Calculated properties

When CaSnWO6 in P312 is calculated with DFT (PBEsol), the ΔEf is -2.27 eV atom⁻¹.

When VRh in Pm-3m is calculated with DFT (PBEsol), the ΔEf is -0.16 eV atom⁻¹.

We ran rVV10 on ZnSbS3 in C2/m and found that its theoretical E_gap is 0.00 eV.

We ran DFT (PBEsol) on TiNbC in R3m and found that its unit cell dimension a is 3.094 Å, its unit-cell parameter c is 14.48 Å, its ρ is 6.341 g/cm³ and its ⟨dNN⟩ is 2.120 Å.

We ran PET-OMat-S (machine-learned potential) on MgCdZn2 in I-4m2 and found that its mean atomic volume is 18.5 Å³/atom.

We ran r2SCAN meta-GGA on CsAuF6 in R-3 (-3% (10-10) biaxial strain, out-of-plane dimension fixed) and found that its theoretical E_gap is 2.90 eV.

We ran DFT (PBEsol) on TiAg3 in P63/mmc (+2% biaxial strain in the (0001) plane) and found that its mean atomic volume is 17.1 Å³/atom.

We ran DFT-LDA on MgCd3S4 in P3m1 (-1.5% uniaxial strain along [0001]) and found that its mean atomic volume is 23.4 Å³/atom.

When CsAlTe2 in C2 is calculated with PET-OMAD-S (machine-learned potential) (remark: doubtful; without LO-TO splitting), the highest optical phonon frequency at Γ is 358 1/cm.

When KNa2VO4 in I-42m (external pressure of 5 GPa) is calculated with PET-MAD-S 1.6 (machine-learned potential), the mean atomic volume is 13.6 Å³/atom.

When Sc2CH2 in P-3m1 (+1% biaxial strain in the (0001) plane) is calculated with r2SCAN meta-GGA, the mean atomic volume is 10.9 Å³/atom.

When tetragonal CsAgCl2 is calculated with r2SCAN+D3(BJ)+SOC, the ΔEf is -1.50 eV atom⁻¹.

When ZnMoO4 in P2/c is calculated with HSE06 hybrid DFT, the shortest O–X distance (X in the first shell) is 1.756 Å and the distance from O to its farthest first-shell neighbor is 2.178 Å.

We ran DFT (PBEsol) on MgZn4S3Se2 in R3m and found that its static relative permittivity is 9.1.

When Mg4ScAg in P4/mmm is calculated with AM05, the DOS within ~0.2 eV of EF is 0.710 states/eV per atom.

We ran DFT (PBEsol) on InGaAsSb in P4mm (+1.5% biaxial strain in the (001) plane, other dimensions held) and found that its DOS within ~0.2 eV of EF is 0.373 states/eV per atom, its average band velocity magnitude at EF is 8.032 10⁵ m/s, its polarization-averaged intraband plasma energy is 5.456 eV, its in-plane Drude plasma frequency is 6.478 eV, its bare c-axis plasma frequency ωp,c is 2.317 eV and its bulk resistivity × MFP, directional mean is 15.16 10⁻¹⁶ Ω m².

When Cu2In2SO3 in Cm is calculated with DFT (PBEsol) (remark: doubtful: the cells may differ in a second way, such as a distortion that only some of them made, so their differences needn't come from the stated change), the bulk modulus is 85 GPa.

When ZrNbC2 in R3m is calculated with PET-OMat-S (machine-learned potential), the bulk modulus is 232 GPa.

We ran PBEsol+DMFT on Mo2CuAl in I4/mmm and found that its theoretical E_gap is 0.00 eV.

We ran HSE06 hybrid DFT on Ba2CuAu in P63/mmc and found that its theoretical E_gap is 0.00 eV.

We ran r2SCAN meta-GGA on V2Pd5Pt in I4/mmm (remark: not the ground state) and found that its DOS within ~0.2 eV of EF is 0.899 states/eV per atom, its spin polarization ratio near the Fermi energy is 63.64 % and its maximum local spin moment is 1.728 μ_B.

We ran DFT (PBEsol) on NbPdGe in I4/mmm (remark: without LO-TO splitting) and found that its highest optical phonon frequency at Γ is 267 1/cm.

When Mg2CdZnS4 in Amm2 is calculated with HSE06 hybrid DFT, the theoretical E_gap is 3.34 eV.

We ran DFT-LDA on NbW3TiC5 in P3m1 and found that its DOS within ~0.2 eV of EF is 0.510 states/eV per atom and its maximum local spin moment is 0.000 μ_B.